crystal, case, functional, remark, result
gaseous IrMeF2, name: difluoro(methyl)iridium, ωB97X-D3(BJ), -, Ir–C separation 2.013 angstrom; Ir–F interatomic distance (central atom to ligand) 1.848 angstrom; θ_min(C–Ir–F) 94 deg; largest angle subtended at Ir by C and F 96 deg; θ_F-Ir-F 169 deg
the transition state of the gas-phase protolysis Ir(MeCp)(chd) + HCl → Ir(chd)Cl + MeCpH, "singlet path; MeCpH: 1-methylcyclopentadiene, chd: 1,3-cyclohexadiene", ωB97X-D3(BJ), -, length of the breaking Ir–C bond 2.21 angstrom; bond order (Mayer) of the Ir–C bond undergoing cleavage 1.81; length of the breaking H–Cl bond 2.05 angstrom; bond order (Mayer) of the H–Cl bond undergoing cleavage 0.21; d(Ir–Cl) of the forming bond 3.43 angstrom; Mayer bond order (MBO) of the Ir–Cl bond being formed 0.17
gaseous Ir(CO)(NO), name: carbonyl(nitrosyl)iridium, ωB97X-D3(BJ), -, Ir–C separation 1.856 angstrom; Ir–N separation 1.737 angstrom; C–Ir–N angle 121 deg
product complex of the gas-phase protolysis IrCp(CO)2 + HCl → IrCl(CO)2 + CpH, in the singlet electronic state, ωB97X-D3(BJ), -, iridium–carbon distance for the bond that the reaction cleaves 2.29 angstrom; MBO(Ir–C) for the bond broken during the reaction 0.84; hydrogen–chlorine distance for the bond that the reaction cleaves 4.97 angstrom; MBO(H–Cl) for the bond broken during the reaction 0.00; iridium–chlorine distance for the bond that the reaction forms 2.33 angstrom; Mayer bond order of the new Ir–Cl bond made by the reaction 0.72
transition state of the gas-phase ligand exchange IrCp(CO)2 + AlCl3 → IrCl(CO)2 + AlCpCl2, "singlet channel, step 2 out of 2", ωB97X-D3(BJ), -, iridium–carbon distance for the bond that the reaction cleaves 2.70 angstrom; MBO(Ir–C) for the bond broken during the reaction 0.33; aluminum–chlorine distance for the bond that the reaction cleaves 2.22 angstrom; MBO(Al–Cl) for the bond broken during the reaction 0.82; iridium–chlorine distance for the bond that the reaction forms 2.42 angstrom; Mayer bond order of the new Ir–Cl bond made by the reaction 0.41
the product complex of the gas-phase protolysis IrCp(CO)2 + CH3OH → Ir(CH3O)(CO)2 + CpH, singlet, ωB97X-D3(BJ), -, iridium–carbon distance for the bond that the reaction cleaves 2.29 angstrom; MBO(Ir–C) for the bond broken during the reaction 0.83; hydrogen–oxygen distance for the bond that the reaction cleaves 4.58 angstrom; MBO(H–O) for the bond broken during the reaction 0.00; iridium–oxygen distance for the bond that the reaction forms 1.98 angstrom; Mayer bond order of the new Ir–O bond made by the reaction 0.66
the transition state of the gas-phase silylation Ir(CH2CHCH2)(CO)3 + Si2H6 → Ir(SiH3)(CO)3 + SiH3CH2CHCH2, "singlet path, step 2 of 2", ωB97X-D3(BJ), -, iridium–carbon distance for the bond that the reaction cleaves 2.39 angstrom; MBO(Ir–C) for the bond broken during the reaction 0.25; interatomic distance for the Si–Si bond that undergoes cleavage 3.42 angstrom; Si–Si Mayer bond order (breaking bond) 0.05; iridium–silicon distance for the bond that the reaction forms 2.43 angstrom; Mayer bond order of the new Ir–Si bond made by the reaction 0.75
gaseous Ir(CO)⁻, "singlet, anion of: carbonyliridium", ωB97X-D3(BJ), -, Ir–C separation 1.717 angstrom
gaseous Ir(CO)(NH3)⁺, "triplet, cation of: ammine(carbonyl)iridium", ωB97X-D3(BJ), -, Ir–C separation 1.910 angstrom; Ir–N separation 2.144 angstrom; C–Ir–N angle 180 deg
reactant adduct in the vapor-phase ligand-exchange step Ir(CH2CHCH2)(CO)3 + Al(CH3)3 → Ir(CH3)(CO)3 + Al(CH2CHCH2)(CH3)2, in the singlet electronic state, ωB97X-D3(BJ), -, iridium–carbon distance for the bond that the reaction cleaves 2.16 angstrom; MBO(Ir–C) for the bond broken during the reaction 1.81; aluminum–carbon distance for the bond that the reaction cleaves 1.98 angstrom; MBO(Al–C) for the bond broken during the reaction 1.08; iridium–carbon distance for the bond that the reaction forms 3.82 angstrom; Mayer bond order of the new Ir–C bond made by the reaction 0.00
product complex for the gas-phase silylation reaction Ir(CH2CHCH2)(CO)3 + SiH4 → Ir(SiH3)(CO)3 + CH3CHCH2, in the singlet electronic state, ωB97X-D3(BJ), -, iridium–carbon distance for the bond that the reaction cleaves 2.17 angstrom; MBO(Ir–C) for the bond broken during the reaction 1.21; hydrogen–silicon distance for the bond that the reaction cleaves 4.68 angstrom; MBO(H–Si) for the bond broken during the reaction 0.00; iridium–silicon distance for the bond that the reaction forms 2.42 angstrom; Mayer bond order of the new Ir–Si bond made by the reaction 0.77
gaseous IrMeCl⁻, "singlet, rearranged, anion of: chloro(methyl)iridium", ωB97X-D3(BJ), a ground state's spin is unsure, Ir–C separation 1.825 angstrom; Ir–Cl separation 2.388 angstrom